Computed values

formula, space group, case, method, remark, result
GeSe2 (amorphous), -, "one Xe atom, diffusion bottleneck in a single cell, its center 2.5 Å from the closest atom of the guest-free glass, closest contact d(Xe–Se) = 3.16 Å", transition-state theory on r2SCAN+rVV10, "not checked against measurements; a learned potential made the glass; the top is approximate, as no saddle converged; uncertain by an order of magnitude or more; a real film may be far more permeable", "log10 of the permeability in mol/(m s Pa) (that cell's, dilute gas, 25 °C) -36.7; log10 of the permeability in mol/(m s Pa) (that cell's, dilute gas, 200 °C) -28.5; log10 of the permeability in mol/(m s Pa) (that cell's, dilute gas, 400 °C) -24.3"
In-Ga-O in the amorphous phase (In:Ga at. ratio 3:1), -, "O atom (bonded to 4 In; 2.61 Å from the defect) at two interstitial H from a split H2 (charge 0; as one H on metal and a hydroxyl; the metals nearest to either H are In at 1.9 Å, In at 2.4 Å, Ga at 2.4 Å, In at 2.5 Å and In at 2.9 Å)", HSE06 on r2SCAN geometries, such values missed their lab check; a learned potential made the glass, quadrupole coupling C_Q of ¹⁷O -1.68 MHz
gaseous ZnMe(SH), -, name: methyl(sulfanyl)zinc, binary-encounter-Bethe (BEB) theory on G0W0 levels//ωB97X-D3(BJ), not checked against measurements, "electron-impact ionization rate coefficient (Maxwellian electrons, kT = 2 eV) 3.6e-16 m³/s; electron-impact ionization rate coefficient (Maxwellian electrons, kT = 3 eV) 2.7e-15 m³/s; electron-impact ionization rate coefficient (Maxwellian electrons, kT = 5 eV) 1.6e-14 m³/s; electron-impact ionization rate coefficient (Maxwellian electrons, kT = 10 eV) 7.9e-14 m³/s"
3C-SiC, -, "C–C complex (C_Si–C_Si), 3C polytype, charge +1, spin 1/2, about Cs symmetry, nucleus: Si with 4 C at 1.88 to 1.92 Å, 4.3 Å from the atom with the most spin", PBEsol on HSE06 geometries, the isotropic part lacks core polarization, isotropic ²⁹Si hyperfine coupling a -12.3 MHz; axial ²⁹Si hyperfine coupling b (A∥ = a + 2b) -2.08 MHz
NbSi2, P6222, "free-standing 1.18 nm diameter [2-1-10] nanowire, wire stoichiometry Nb12Si24, 36 atoms in the 1D unit cell", RPBE on rescaled r2SCAN geometries, not checked against measurements; partly reconstructed from the ideal cut, excess energy over the bulk crystal (0 K) 0.642 eV/atom; excess energy per nominal surface area (0 K) 2.04 J/m²
CH2CHCHCH2-precovered Ru(0001) (2.0 CH2CHCHCH2 per nm²) with adsorbed (CH3)3CNH2, -, A = 1.02 nm², rev-vdW-DF2, -, shortest bond from adsorbate N to surface Ru 2.28 Å; longest C-C bond length within the adsorbate 1.54 Å; C-N bond length within the adsorbate 1.50 Å
the reaction AlH(CH3)2* → Al(CH3)2* + H* on Al-terminated γ-TiAl(110) precovered with 3.7 CH3CH(CH3)O per nm², -, 1.37 nm² cell, RPBE//rev-vdW-DF2, "an adsorbed state may be short-lived; the layer rearranges into a higher form than its reference, and a lower one may exist; the search may have missed a lower arrangement of the layer; the barrier may be far too high, as the top wasn't joined to the reactant; no saddle, as the path falls straight to the products; further bonds break past the saddle", energy of the proposed path's top above the adsorbed reactant 0.84 eV
CH3C/D0_23-ZrAl3(110) (Al-terminated), -, -, RPBE//rev-vdW-DF2, the same calculation in rev-vdW-DF2 missed its lab check, formation energy (against CH4(g) and H2(g)) 2.58 eV
Ir substituting for one Pd atom at a depth of 4.5 Å in Pd(111), -, -, rev-vdW-DF2, -, height of Ir above the clean surface's top atoms -4.50 Å; displacement of Ir from the lattice site 0.01 Å; distance from Ir to the nearest Pd 2.72 Å; Bader charge of Ir 0.01 e; largest displacement of a host atom 0.04 Å
one H2 molecule on free-standing monolayer 1H-MoS2 with a vacancy of one Mo and three of its S neighbours (cut from the upper face), -, -, r2SCAN+rVV10, "r2SCAN+rVV10 missed its lab check on the few such cases measured; the defect has reconstructed, with an atom moved to another site", "adsorption energy (in its physisorption well on the upper side, negative if bound) -0.065 eV"
dissociation of SiHF2* into SiHF* and F* on the Si-terminated HfSi(210) surface (lattice parameters b < c < a), -, -, optB88-vdW//rev-vdW-DF2, the same calculation in rev-vdW-DF2 missed its lab check, activation barrier from the adsorbed reactant 0.24 eV
Mo3Si, Pm-3n, "Ar trapped at a vacancy of Mo, Ar coordinated by 10 Mo and 4 Si", r²SCAN, "not checked against measurements; the small cell strains the interstitial, raising its energy", "binding energy of interstitial Ar to the vacancy (positive if they attract, without zero-point energy) 6.99 eV; binding energy of interstitial Ar to the vacancy (positive if they attract, with zero-point energy) 7.01 eV"
m-HfO2, -, "Mg–Cu complex (Mg_Hf–Cu_i), charge 0, spin 1/2, about C1 symmetry, nucleus: Cu with 4 O at 1.90 to 1.95 Å, 1 Mg at 2.46 Å and 1 Hf at 2.65 Å, part of the defect and with the most spin", DD-PBE0 on HSE06 geometries, "transition-metal guests' couplings missed their lab check; much of the isotropic part may be the PAW potential's error; the orbital term is left out, and may be large", isotropic ⁶³Cu hyperfine coupling a -339 MHz
"hydroxylated wurtzite ZnO(10-10) bearing terminal OH, bridging OH and H2O at 3.0, 3.0 and 3.0 per nm² respectively", -, "surface O atom (bonded to Zn, and to Si of the adsorbate; accepting an H bond from O; 0.1 Å below the adsorbate-free surface's top heavy atom) beside the adsorbed product of the step O-H* + SiH(NMe2)3 → O-SiH(NMe2)2* + HNMe2, at a coverage of 0.75/nm²", r2SCAN+rVV10, the product may have lower forms, bond length O-Zn 1.91 Å; bond length O-Si (to the adsorbate) 1.61 Å; hydrogen-bond length from H to its acceptor (accepted from O) 1.62 Å
fluorinated β-Ga2O3(010) with 11.6×10¹⁴ F/cm², -, "ligand transfer F* + GaCl3 → Cl* + GaFCl2, which hands Cl to a top Ga atom (originally bonded to 3 F and 2 O), cell area 1.37 nm²", RPBE//r2SCAN+rVV10, "not checked against measurements; the ligand ends on another atom; the surface is metastable, as it has a lower form", reaction energy (from the most strongly bound state found to the separated products) 0.62 eV
amorphous In-Zn oxide (In:Zn = 5:1), -, "O atom (neighbours In at 2.15 Å (which has 6 O), In at 2.18 Å (4 O), In at 2.20 Å (5 O), In at 2.22 Å (6 O); 3.3 Å from the defect) at an O vacancy with one H 2.5 Å away (charge 0; as H on metal; the missing O was bonded to 3 In and 1 Zn; the metals nearest to the vacant site are In at 2.0 Å, In at 2.4 Å, In at 2.5 Å, In at 2.5 Å and Zn at 3.7 Å)", HSE06 on r2SCAN geometries, a learned potential made the glass; it may ionize in a larger cell; this form is never the stable one in HSE06, net s spin on the atom (in its PAW sphere) 0.005 electrons; net p spin on the atom (in its PAW sphere) 0.041 electrons
N_O defect near the interface between amorphous SiO2 and the amorphous InGaZnO4 beneath it, -, "at a depth of 0.8 Å in amorphous InGaZnO4 from interface 1, with 1 Ga, 1 In and 1 Si nearest neighbors", TASK, one site in one model; includes a wider rearrangement of the stack; not converged with the cell's size; an unsure charge correction; the same calculation in HSE06 missed its lab check, transition level above valence band of amorphous InGaZnO4 (+5/-1) 1.27 eV
baddeleyite (ZrO2), -, "H substituting for O (H_O), threefold-coordinated O site, -1 charge state, free-carrier scattering neglected, defect concentration 1×10²⁰ cm⁻³, directionally averaged", HSE06 (partly with r2SCAN force constants) + T-matrix and Boltzmann transport, the same calculation in r2SCAN missed its lab check on dopants that give free carriers; the defect's scattering is probably a little low; the change in the bonds probably reaches beyond the atoms calculated; the host's anharmonic force constants fit less well than usual, reduction of the lattice thermal conductivity at 300 K 14 %; added thermal resistivity at 300 K 16 m K/kW
TiC, Fm-3m, Pd substituting for C (Pd_C), RPBE on r2SCAN geometries, not checked against measurements, solution energy (against bulk Pd and diamond) 4.25 eV
reaction HCOOH* → HCO* + OH* on Ir(111) precovered with 2.5 Me-amd per nm², -, "1.61 nm² cell, Me-amd: N,N'-dimethylacetamidinate", rev-vdW-DF2, this method missed its lab check on clean surfaces' barriers, activation barrier from the adsorbed reactant 0.41 eV; reverse activation barrier from the separately adsorbed products 0.21 eV
post-reaction complex of the abstraction Ta(CH3)3Cl2 + CF3 → Ta(CH2)(CH3)2Cl2 + CHF3 in the gas phase, -, doublet spin state, PW6B95-D3(BJ)//ωB97X-D3(BJ), not checked against measurements, enthalpy at 298 K relative to the separated reactants -44.9 kJ/mol
α-cristobalite SiO2(101) surface with 4.9 single silanol groups/nm², -, "reaction Sn-O-H* + SiH(NMe2)3 → Sn-O-SiH(NMe2)2* + HNMe2 (next cycle's ligand exchange; following O-H* + SnCl4 → O-SnCl3* + HCl and then O-SnCl3* + H2O → O-SnCl2(OH)* + HCl and then O-SnCl2(OH)* + H2O → O-SnCl(OH)2* + HCl and then O-SnCl(OH)2* + H2O → O-Sn(OH)3* + HCl; the grafted Sn is bonded to one O and one OH of the surface), simulation cell of area 1.63 nm²", transition-state theory on r2SCAN+rVV10, this method missed its lab check on barriers; a lower path may exist; the barrier may be largely the molecule's release from another site; the starting surface has a lower form, "log10 of the rate constant of crossing the barrier in s⁻¹ (from the adsorbed state, 100 °C) 5.6; log10 of the rate constant of crossing the barrier in s⁻¹ (from the adsorbed state, 200 °C) 7.2; log10 of the rate constant of crossing the barrier in s⁻¹ (from the adsorbed state, 300 °C) 8.2; log10 of the rate constant of crossing the barrier in s⁻¹ (from the adsorbed state, 400 °C) 8.9"
amorphous In-Ga-Zn oxide (In:Ga:Zn = 2:1:3), -, "O atom (bonded to 4 Zn; 3.52 Å from the defect) at an O vacancy (charge +2; the missing O was bonded to 1 In, 1 Ga and 2 Zn; nearest metals Zn at 2.2 Å, Ga at 2.3 Å, Zn at 2.4 Å, In at 2.6 Å and Zn at 3.4 Å)", LAK on r2SCAN geometries, such values missed their lab check; a learned potential made the glass, quadrupole coupling C_Q of ¹⁷O -2.59 MHz
Mo, Im-3m, "cleavage through a sheet of Re on Mo sites in the (100) plane, 2.52 Re atoms/nm² (1 per 4 primitive surface cells), charge-neutral supercell, cleaved between atomic layers 1.58 Å apart", r²SCAN, not checked against measurements; r2SCAN probably overstates the clean faces' magnetism, change in the rigid work of separation per Re atom (from the pure crystal's) 0.26 eV; peak traction (in rigid separation) 43.7 GPa; relative change in the peak traction (from the pure crystal's) 1.9 %
SnO, P4/nmm, "litharge structure, in tension along [001], other stresses relaxed", r2SCAN+rVV10, -, "shortest Sn-O distance (among the unstrained crystal's neighbours, at the highest stress) 2.22 Å; longest Sn-O distance (among the unstrained crystal's neighbours, at the highest stress) 2.22 Å; shortest O-O distance (among the unstrained crystal's neighbours, at the highest stress) 2.67 Å; longest O-O distance (among the unstrained crystal's neighbours, at the highest stress) 2.67 Å"
transition state of the gas-phase ligand exchange Nb(N(CH3)2)5 + Al(CH3)3 → Nb(N(CH3)2)4(CH3) + Al(N(CH3)2)(CH3)2, -, reaction path with spin multiplicity 1, ωB97X-D3(BJ), -, Al-N distance (forming bond) 1.92 Å; Al-N Mayer bond order (forming bond) 0.60
wurtzite AlN with Zn on 16.7% of the cation sites and Si on 16.7% of the cation sites, -, "(0001) film at +3% biaxial strain, one quasi-random Al32Zn8Si8N48 cell, uniform polarization reversal through the layered hexagonal structure", HSE06 on r2SCAN+rVV10 geometries, -, theoretical band gap (at the transition state) 3.69 eV
a single Bi adatom at a close-packed step of Rh(100), -, -, transition-state theory on RPBE with PBEsol's prefactor, "the same calculation in r2SCAN+rVV10 missed its lab check on barriers; the prefactor is assumed, and may be tenfold off", rate per path of descending the step by exchange (25 °C) 9.4e-12 s⁻¹; rate per path of descending the step by exchange (100 °C) 4.5e-07 s⁻¹; rate per path of descending the step by exchange (250 °C) 0.098 s⁻¹; rate per path of descending the step by exchange (400 °C) 89 s⁻¹
N-decorated V_O near the interface of SiO2 on Si0.75Ge0.25(001) strained to match Si, -, "Si0.75Ge0.25 side of interface 1, d = 0.3 Å", HSE, one site in one model; the defect moves or rebonds away from this site; not checked against measurements, binding energy (positive if bound) relative to a free N atom (Fermi level at the VBM of Si0.75Ge0.25) 5.89 eV
alpha-GaN, -, "P–F complex (P_N–F_i), charge -1, Cs symmetry, atom: the defect's F, with 3 Ga, 3 N and 1 P as neighbours", r²SCAN, the structure may be metastable in r2SCAN, "single-atom (Einstein) wavenumber (stiffest axis, with all other atoms held) 493 cm-1; single-atom (Einstein) wavenumber (middle axis, with all other atoms held) 463 cm-1; single-atom (Einstein) wavenumber (softest axis, with all other atoms held) 379 cm-1"
HfB2, P6/mmm, Co_i migration, RPBE on r2SCAN geometries, not checked against measurements; may not be converged with the cell's size, solution energy at the highest saddle (against bulk Co) 8.19 eV
"GaN with dual cation substitution by Zn (37.5%) and W (12.5%) in the layered-hexagonal (h-BN-type) phase, layers held planar", -, "stress-free, Ga24Zn18W6N48 SQS supercell, one configuration", DFT-LDA, not checked against measurements; an electronic state is unsure, lattice constant a 3.310 Å; lattice constant c 4.716 Å